{"formula": "SiHMe3 adsorbed on Ru(0001), with a quarter layer of O in hcp hollows (2×2)", "case": "undissociated, 0.99 molecules/nm²", "xc": "r2SCAN+rVV10", "remark": "at best metastable, as a reacted form is lower in r2SCAN+rVV10", "Bader charge on the adsorbate (net, positive for electron loss) [e]": 0.15, "adsorption-induced work function change [eV]": -1.02}